{"compound": "suspended 8-cation-layer-thick TiO2 membrane cut parallel to the (112) plane of anatase (I41/amd)", "system": "bare", "method": "r2SCAN+rVV10", "remark": "not checked against measurements; these methods wrongly put other TiO2 phases below rutile", "relative energy E_rel (bulk P42/mnm rutile = 0) [meV per cation]": 264.5, "E_bulk(parent crystal) − E_bulk(rutile, P42/mnm) [meV per cation]": -4.3}